Simulation summary

alpha-Al2O3 in R-3c, No. 167, Ga-for-Al substitution adjacent to a Cl-for-O substitution, charge 0, spin 1/2, about C1 symmetry, nucleus: O with 3 Al at 1.81 to 1.91 Å, 2.47 Å from the atom with the most spin by DD-PBE0 on HSE06 geometries (remark: this charge is never the stable one; the sign means little, as η is near 1) -> ¹⁷O quadrupole coupling constant 2.76 MHz